crystal & symmetry & functional & remark & result \\
\hline
Ta3Fe3S8 & R-3m, no. 166 & MACE-MPA-0 (machine-learned potential) & - & elastic stiffness coefficient c44 9.45 GPa \\
HfSi5N8 & I-4, no. 82 & GFN1-xTB (tight binding) & doubtful: the cell is unstable against strain in DFT & elastic stiffness coefficient c44 80.96 GPa; isotropic Poisson ratio (VRH) 0.343; polycrystalline longitudinal sound velocity 7.739 km/s; vt (polycrystal) 3.782 km/s; Debye temperature from elastic wave velocities 568.1 K \\